DFT results

elemental silicon, Mg_Si, charge -1, spin 1/2, about C3v symmetry, nucleus: Si with 4 Si at 2.35 to 2.36 Å, 3.65 Å from the atom with the most spin, mean of 3 alike | HSE06 hybrid DFT | Voronoi spin population of the atom: 0.036 electrons | local s-channel spin population (PAW-sphere projection): 0.003 electrons | net p-electron spin within the atom's projector augmented-wave sphere: 0.014 electrons | atomic d spin population ρ_d (PAW sphere): 0.001 electrons